Calculated properties

With HSE06, we obtain for KUF₆ [R3̄] (remark: doubtful; without LO-TO splitting) a highest Γ-point phonon frequency of 616 1/cm.